First-principles data

PBE0-D3(BJ) on r²SCAN+rVV10 geometries predicts that one H2O molecule in amorphous phase of Y2Si2O7 (at one cell's bottleneck, in a ring of 4 Y, 3 Si and 7 O atoms, centred 1.3 Å from the nearest atom of the undisturbed glass, closest contact H to O 1.39 Å) (remark: not checked against measurements; a learned potential made the glass; bonds of the glass change; for the intact gas, which may also react with the glass; one of the path's saddles is unconfirmed, so the barrier may be too low; a lower path may be missing; the top is approximate, as no saddle converged) has a percolation barrier for permeation through the glass, measured from the free gas of 1.01 eV and a bottleneck energy of the easiest diffusion path through the glass, relative to the most stable site of 2.13 eV.
rev-vdW-DF2 on r²SCAN+rVV10 geometries predicts that one H2 molecule in amorphous phase of Hf2Si2O5N2 (at one cell's bottleneck, in a ring of 1 Hf, 5 Si, 4 N and 2 O atoms, centred 1.98 Å from the nearest atom of the undisturbed glass, closest contact H to O 2.15 Å) (remark: not checked against measurements; a learned potential made the glass) has a percolation barrier for permeation through the glass, measured from the free gas of 0.96 eV and a bottleneck energy of the easiest diffusion path through the glass, relative to the most stable site of 0.93 eV.
r²SCAN on r²SCAN+rVV10 geometries predicts that one Ar atom in amorphous Ta3N5 (at one cell's bottleneck, in a ring of 5 Ta and 5 N atoms, centred 0.77 Å from the nearest atom of the undisturbed glass, closest contact Ar to N 2.65 Å) (remark: not checked against measurements; a learned potential made the glass; bonds of the glass change; a lower path may be missing) has a percolation barrier for permeation through the glass, measured from the free gas of 7.02 eV and a bottleneck energy of the easiest diffusion path through the glass, relative to the most stable site of 5.29 eV.
r²SCAN on r²SCAN+rVV10 geometries gives one triplet O2 molecule in amorphous phase of SnO2 (at one cell's bottleneck, in a ring of 5 Sn and 5 O atoms, centred 1.43 Å from the nearest atom of the undisturbed glass, closest contact O to O 2.15 Å) (remark: not checked against measurements; a learned potential made the glass; the search can miss sites where the gas takes an electron or reacts) a percolation barrier for permeation through the glass, measured from the free gas of 3.19 eV and a bottleneck energy of the easiest diffusion path through the glass, relative to the most stable site of 2.20 eV.
PBE0-D3(BJ) on r²SCAN+rVV10 geometries predicts that one HF molecule in amorphous phase of GeO2 (remark: not checked against measurements; a learned potential made the glass; in some cells a lower path may be missing, or the gas reacts beyond the saddle, or one of the path's saddles is unconfirmed, so the barrier may be too low) has a median permeation activation energy EP (5 cells, maximum along the most favorable pathway through the glass, measured from the free gas) of -0.03 eV and a 5-cell median of the bottleneck energy on the easiest diffusion path through the glass, relative to the most stable site of 0.58 eV.
r²SCAN on r²SCAN+rVV10 geometries gives one He atom in amorphous phase of MgSiO3 (remark: not checked against measurements; a learned potential made the glass) a median permeation activation energy EP (5 cells, maximum along the most favorable pathway through the glass, measured from the free gas) of 1.05 eV and a 5-cell median of the bottleneck energy on the easiest diffusion path through the glass, relative to the most stable site of 0.97 eV.
r²SCAN+rVV10 predicts that one H2O molecule in amorphous phase of Na2Si2O5 (at one cell's bottleneck, in a ring of 4 Na, 2 Si and 6 O atoms, centred 1.94 Å from the nearest atom of the undisturbed glass, closest contact H to O 1.48 Å) (remark: not checked against measurements; a learned potential made the glass; bonds of the glass change; for the intact gas, which may also react with the glass; one of the path's saddles is unconfirmed, so the barrier may be too low; a lower path may be missing) has a percolation barrier for permeation through the glass, measured from the free gas of 0.17 eV, a bottleneck energy of the easiest diffusion path through the glass, relative to the most stable site of 1.33 eV and a ZPVE contribution to the permeation energy barrier of 0.11 eV.
r²SCAN on r²SCAN+rVV10 geometries gives one Kr atom in amorphous phase of Ta2O5 (at one cell's bottleneck, in a ring of 6 Ta and 6 O atoms, centred 1.27 Å from the nearest atom of the undisturbed glass, closest contact Kr to O 2.65 Å) (remark: not checked against measurements; a learned potential made the glass; bonds of the glass change) a percolation barrier for permeation through the glass, measured from the free gas of 4.23 eV and a bottleneck energy of the easiest diffusion path through the glass, relative to the most stable site of 4.24 eV.
r²SCAN+rVV10 gives one NH3 molecule in hydrogenated amorphous silicon carbonitride (SiCN:H) with 21% H (modelled as Si46N32C26H28) (at one cell's bottleneck, in a ring of 7 Si, 2 C and 5 N atoms, centred 1.33 Å from the nearest atom of the undisturbed glass, closest contact H to H 1.70 Å) (remark: not checked against measurements; the glass is a bond-switching model; bonds of the glass change; for the intact gas, which may also react with the glass; counted from a lower form of the glass; a lower path may be missing) a percolation barrier for permeation through the glass, measured from the free gas of 2.59 eV, a bottleneck energy of the easiest diffusion path through the glass, relative to the most stable site of 3.47 eV and a ZPVE contribution to the permeation energy barrier of 0.14 eV.
r²SCAN+rVV10 predicts that one He atom in amorphous phase of In2O3 (at one cell's bottleneck, in a ring of 4 In and 4 O atoms, centred 1.68 Å from the nearest atom of the undisturbed glass, closest contact He to O 2.03 Å) (remark: not checked against measurements; a learned potential made the glass; a lower path may be missing) has a percolation barrier for permeation through the glass, measured from the free gas of 2.00 eV, a bottleneck energy of the easiest diffusion path through the glass, relative to the most stable site of 1.53 eV and a ZPVE contribution to the permeation energy barrier of 0.09 eV.
rev-vdW-DF2 on r²SCAN+rVV10 geometries gives one NO molecule in SiO2 glass of ordinary density modelled by the bond-switching method (at one cell's bottleneck, in a ring of 7 Si and 7 O atoms, centred 2.3 Å from the nearest atom of the undisturbed glass, closest contact N to O 2.52 Å) (remark: not checked against measurements; the glass is a bond-switching model; the search can miss sites where the gas takes an electron or reacts) a percolation barrier for permeation through the glass, measured from the free gas of 0.80 eV and a bottleneck energy of the easiest diffusion path through the glass, relative to the most stable site of 1.10 eV.
r²SCAN+rVV10 gives one NO molecule in organosilicate glass (SiCOH) with one methyl group to each Si (modelled as Si22C22O33H66) (at one cell's bottleneck, centred 1.61 Å from the nearest atom of the undisturbed glass, closest contact O to H 2.47 Å) (remark: not checked against measurements; the glass is a bond-switching model; the search can miss sites where the gas takes an electron or reacts; what the saddle joins is unconfirmed; a lower path may be missing; the top is approximate, as no saddle converged) a percolation barrier for permeation through the glass, measured from the free gas of 0.11 eV, a bottleneck energy of the easiest diffusion path through the glass, relative to the most stable site of 0.39 eV and a ZPVE contribution to the permeation energy barrier of 0.03 eV.